Simulation summary

formula  symmetry  theory  result
TiSb3S8  R-3m  r²SCAN+rVV10  K_0 37 GPa
CoRuAl2  Fm-3m  DFT-r2SCAN  Co–Al nearest-neighbor distance 2.53 Å; Ru–Al nearest-neighbor distance 2.53 Å